* GaSe [No. 216]: PBE+D3(BJ) formation enthalpy -0.2 eV/atom [experiment: GaSe (phase not stated): formation enthalpy = -161.2 kJ/mol]
* PbNbCSn [No. 160]: PET-MAD-S 1.6 (machine-learned potential) (remark: doubtful: it includes the strain energy of another functional's geometry) formation enthalpy 0.3 eV/atom
* Ta2O5 [Cmmm]: PBE formation enthalpy -2.8 eV/atom [experiment: Ta2O5 (phase not stated): formation enthalpy = -488.8 kcal/mol (298 K, combustion calorimetry)]
* PtRuTiSi₂ [No. 119]: PET-OMat-S (machine-learned potential) formation enthalpy -0.6 eV/atom
* Sc₄C₂Ge [No. 160]: LDA formation enthalpy -0.2 eV/atom
* ordered In₀.₅Ga₀.₅Sb [No. 8]: LAK (remark: doubtful: it includes the strain energy of another functional's geometry) formation enthalpy -0.3 eV/atom
* FeMnVTi [No. 99]: PBEsol formation enthalpy -0.4 eV/atom
* Zn₂Cd₃MgS₆ [No. 156]: PET-OMat-S (machine-learned potential) formation enthalpy -0.8 eV/atom
* ordered Cd₀.₅Zn₀.₅O [No. 156]: r²SCAN formation enthalpy -1.4 eV/atom
* Hf2Ta [P3m1]: PBEsol formation enthalpy 0.1 eV/atom
* Bi₃Ba₂KO₉ [No. 164]: PBEsol formation enthalpy -1.7 eV/atom
* CsNbO3 [Pm-3m]: r²SCAN (remark: doubtful: it includes the strain energy of another functional's geometry) formation enthalpy -2.5 eV/atom
* Sn₂Mn [No. 140]: LDA (remark: doubtful: it includes the strain energy of another functional's geometry) formation enthalpy 0.0 eV/atom [experiment: formation enthalpy = -27.4 kJ/mol (tetragonal, 298 K)]
* SrRuO3 [Imma]: MACE-MPA-0 (machine-learned potential) formation enthalpy -1.9 eV/atom
* AlScO₃ [No. 161]: PBE formation enthalpy -3.2 eV/atom
* Ti₂ZrPb₃O₉ [No. 25]: vdW-DF (remark: doubtful: it includes the strain energy of another functional's geometry) formation enthalpy -2.6 eV/atom
* ordered Ba₀.₅Ca₀.₅TiO₃ [No. 38]: PBE (remark: doubtful: it includes the strain energy of another functional's geometry) formation enthalpy -3.1 eV/atom
* ordered Sc₀.₅Al₀.₅BN₂ [No. 156]: LDA formation enthalpy -1.2 eV/atom
* Ba₂SbVO₆ [No. 225]: PBE (remark: doubtful) formation enthalpy -2.4 eV/atom
* ordered In₀.₆₂₅Ga₀.₃₇₅ [No. 12]: LDA formation enthalpy 0.1 eV/atom
* MoTiCaO₆ [No. 149]: PBE (remark: doubtful: it includes the strain energy of another functional's geometry) formation enthalpy -2.6 eV/atom
* WHfSi₂O₈ [No. 12]: PBE+D3(BJ) formation enthalpy -2.5 eV/atom
* ordered Hf₀.₅Ti₀.₅Si [No. 65]: PBEsol (remark: doubtful: it includes the strain energy of another functional's geometry) formation enthalpy -0.6 eV/atom
* GeBiSbS4 [R3m]: PET-OMat-S (machine-learned potential) (remark: doubtful: it includes the strain energy of another functional's geometry) formation enthalpy 0.0 eV/atom